Crystal  Space group  Functional  Result
ZrAu4Al3  R-3m  DFT-r2SCAN  Zr 4d PDOS at E_F (states/eV/Zr atom) 0.84; Au 5d PDOS at E_F (states/eV/Au atom) 0.084; Al 3p PDOS at E_F (states/eV/Al atom) 0.28
LaFeIn₅  P4/mmm, No. 123  r2SCAN+SOC  local orbital moment on Fe for spin quantisation along the c axis 0.061 Bohr magnetons; orbital moment μ_L of Fe for spins parallel to the a axis 0.077 Bohr magnetons